DFT results

the reaction C2H5* → CH3* + CH2* on Ir(100) | optB88-vdW//rev-vdW-DF2 (remark: not checked against measurements) | reaction energy for separately adsorbed reactants and products -0.11 eV